Simulation summary

According to MACE-MPA-0 (machine-learned potential), trigonal CdGeTeO6 (P312) has a c44 of 35.44 GPa, a Poisson's ratio ν_H in the Hill approximation of 0.309, an aggregate compressional wave velocity V_P of 5.519 km s⁻¹, a polycrystalline shear wave velocity of 2.904 km s⁻¹ and a Θ_D (elastic) of 416.4 K.